formula  system  method  remark  hydrogen/deuterium rate ratio of the back reaction at 125 °C  hydrogen/deuterium rate ratio of the back reaction at 400 °C
a regular Si-Si bond near the interface of SiO2 on Si(001) (model 3)  1.6 Å into the Si from interface 1, total charge +1, reaction: Si-H-Si → Si-Si + H on a nearby anion  r2SCAN + harmonic transition-state theory  one path at one site in one model; the products have a lower arrangement; only H's modes are counted; no tunnelling; not checked against measurements  4.9  2.7
a Ge dangling bond (backed by two Ge and one O) near the interface of GeO2 on Ge(001)  0.9 Å into the Ge from interface 1, total charge 0, reaction: Ge-H + H2O → Ge-OH + H2  r2SCAN + harmonic transition-state theory  one path at one site in one model; an end point may not be fully relaxed; more than one step, with one saddle converged; the products have a lower arrangement; only H's modes are counted; no tunnelling; not checked against measurements  2.6  2.2
a regular Si-O bond near the interface of HfO2/SiO2 on Si0.75Ge0.25(001) strained to Si  0.5 Å into the amorphous SiO2 from interface 1, the upper (001) face of Si0.75Ge0.25 against SiO2, total charge 0, reaction: Si-O + H2O → Si-OH + H-O  r2SCAN + harmonic transition-state theory  one path at one site in one model; the end differs between HSE06 and r2SCAN; only H's modes are counted; no tunnelling; not checked against measurements  3.6  2.4
defect-free O site near the all-amorphous interface of HfO2 on InGaZnO4  3.1 Å into the amorphous HfO2 from interface 1, total charge +1, reaction: O-H → H on another O, sought towards the channel's middle  r2SCAN + harmonic transition-state theory  one path at one site in one model; only H's modes are counted; no tunnelling; not checked against measurements  3.8  2.4
dangling bond on a silicon atom with two Si and one O nearest neighbors, in the vicinity of the HfSiO4/Si(001) interface  0.6 Å into the Si from interface 2, the lower (001) face of Si against HfSiO4, total charge 0, reaction: Si• + H2O → Si-OH + H  r2SCAN + harmonic transition-state theory  one path at one site in one model; the bonds that change differ from those named; the released atom ends up bonded, not free; the products have a lower arrangement; only H's modes are counted; no tunnelling; not checked against measurements  2.4  1.9
N vacancy near the interface of Si3N4 on the polar faces of GaN  6.0 Å into the GaN from interface 2, the N face, (000-1), of GaN against Si3N4, total charge +1, reaction: the N vacancy + H2 → 2 H on its cations  r2SCAN + harmonic transition-state theory  one path at one site in one model; the H2 is bound to the site; a doubtful saddle; no saddle lies above both ends; only H's modes are counted; no tunnelling; not checked against measurements  0.7  0.8
O vacancy near the interface of SiO2 on relaxed Si0.25Ge0.75(001)  0.1 Å into the Si0.25Ge0.75 from interface 1, total charge 0, reaction: Si-Si + H2 → Si-H + H-Si  r2SCAN + harmonic transition-state theory  one path at one site in one model; only H's modes are counted; no tunnelling; not checked against measurements  3.1  2.1
an O vacancy near the interface of amorphous ZrO2 on amorphous Al2O3  0.9 Å into the amorphous Al2O3 from interface 1, total charge +1, reaction: H in the O vacancy → the vacancy + H on a nearby anion  r2SCAN + harmonic transition-state theory  one path at one site in one model; the products have a lower arrangement; only H's modes are counted; no tunnelling; not checked against measurements  4.0  2.3
oxygen vacancy near the a-HfO2/a-SiO2 interface  5.5 Å into the amorphous HfO2 from interface 1, total charge 0, reaction: the O vacancy + H2 → 2 H on its cations  r2SCAN + harmonic transition-state theory  one path at one site in one model; only H's modes are counted; no tunnelling; not checked against measurements  1.3  1.2
near-interface dangling-bond defect on a Si atom bonded to three C atoms, in SiO2 on the polar (0001)/(000-1) surfaces of 4H-SiC  0.8 Å into the 4H-SiC from interface 1, the Si face, (0001), of 4H-SiC against SiO2, total charge 0, reaction: Si-H → bare Si + H in a nearby bond  r2SCAN + harmonic transition-state theory  one path at one site in one model; the bonds that change differ from those named; a lower spin state wasn't relaxed; only H's modes are counted, with one too many at the saddle; no tunnelling; the same calculation in HSE06 missed its lab check  1.2  1.1
vacant O site near the interface of orthorhombic-phase Hf0.5Zr0.5O2(100) on amorphous SiO2  1.8 Å into the orthorhombic Hf0.5Zr0.5O2 from interface 2, total charge +1, reaction: H in the O vacancy → the vacancy + H on a nearby anion  r2SCAN + harmonic transition-state theory  one path at one site in one model; an end point may not be fully relaxed; only H's modes are counted; no tunnelling; not checked against measurements  4.7  2.7
SiO2 on Si0.75Ge0.25(001) strained to Si  Si dangling bond (backed by two Si and one Ge, a model of the Pb1 centre) near the interface, 1.0 Å into the Si0.75Ge0.25 from interface 1, total charge -1, reaction: Si-H + H in a bond of the channel → bare Si + H2  r2SCAN + harmonic transition-state theory  one path at one site in one model; the bonds that change differ from those named; the products have a lower arrangement; only H's modes are counted; no tunnelling; the same calculation in HSE06 missed its lab check  3.4  2.5
a regular O atom near the interface of amorphous Al2O3 on amorphous InGa3Zn2O8  3.9 Å into the amorphous InGa3Zn2O8 from interface 2, total charge +1, reaction: O-H → H on another O, sought towards the channel's middle  r2SCAN + harmonic transition-state theory  one path at one site in one model; only H's modes are counted; no tunnelling; not checked against measurements  3.1  2.1
dangling bond on a Ga atom back-bonded to two As and one O, near the interface between Al2O3 and In0.5Ga0.5As(001) terminated by cations  0.5 Å into the In0.5Ga0.5As from interface 1, the upper cation-terminated (001) face of In0.5Ga0.5As against Al2O3, total charge +1, reaction: Ga-H → bare Ga + H in a nearby bond  r2SCAN + harmonic transition-state theory  one path at one site in one model; the bonds that change differ from those named; a higher saddle may be missing; only H's modes are counted; no tunnelling; not checked against measurements  1.7  1.5
defect-free O site near the all-amorphous interface of Al2O3 on In3GaZn2O8  4.2 Å into the amorphous In3GaZn2O8 from interface 2, total charge +1, reaction: O-H → H on another O, sought towards the channel's middle  r2SCAN + harmonic transition-state theory  one path at one site in one model; the products have a lower arrangement; only H's modes are counted; no tunnelling; not checked against measurements  3.5  2.3
a regular O atom near the interface of amorphous Al2O3 on amorphous InGaZn4O7  0.7 Å into the amorphous Al2O3 from interface 1, total charge +1, reaction: O-H → H on another O, sought towards the channel's middle  r2SCAN + harmonic transition-state theory  one path at one site in one model; only H's modes are counted; no tunnelling; not checked against measurements  3.4  2.2